First-principles data

compound, symmetry, case, functional, remark, result
Cu, Fm-3m, "Co-Cl pair (Co on Cu's site and Cl on Cu's site), 108-site supercell", PBEsol on rescaled r2SCAN geometries, the same calculation in r2SCAN missed its lab check on indium's pairs in Cu and Ag, E_b of the most stable configuration found (E_b > 0 for attraction) 0.061 eV
orthorhombic nickel monosilicide, Pnma, "pair of substitutional As on the Si site and off-centre substitutional N on the Ni site, structure type: MnP, supercell: 96 sites, pair distance: 3.14 Å, site-to-site distance: 2.39 Å, shared host neighbors: none, N coordination: 3 Si + 1 Ni", DFT-r2SCAN, "not checked against measurements; may include binding to the vacancy beside N; the interaction reaches far, so further shells and periodic images may matter", pair binding energy (positive when binding is favorable) 0.264 eV
cubic molybdenum, Im-3m, "B-C interstitial pair, supercell of 108 sites, pair distance 3.67 Å, 1 shared host neighbour, B with 6 and C with 6 neighbouring Mo", PBEsol on rescaled r2SCAN geometries, "not checked against measurements; the interaction reaches far, so further shells and periodic images may matter", pair binding energy (positive when binding is favorable) 0.330 eV
cubic ruthenium monoaluminide, Pm-3m, "pair of nitrogen interstitials, CsCl-type structure, 108-site supercell, separation 2.43 Å, 1 shared host neighbour, each N with 2 Al and 2 Ru neighbours", DFT-r2SCAN, not checked against measurements, pair binding energy (positive when binding is favorable) -0.670 eV